{"formula": "interstitially incorporated Sb in amorphous La₂O₃", "case": "defect charge +3, EF at mid-gap, mean over cells (lowest-energy site in each)", "xc": "r²SCAN", "remark": "not checked against measurements; a learned potential made the glass; the glass settled further in some cells", "insertion energy relative to bulk Sb [eV]": -0.47, "solution energy referenced to the isolated Sb atom [eV]": -3.01}
{"formula": "trigonal divanadium nitride (V₂N)", "sg": "No. 162", "case": "oxygen trapped by the vanadium vacancy, O coordinated by 5 V and 2 N, vacancy formation energy included, O referenced to O₂ gas and removed V to elemental V", "xc": "r²SCAN", "remark": "not checked against measurements", "solution energy without ZPE correction [eV]": -0.71, "E_sol (with ZPE) [eV]": -0.67}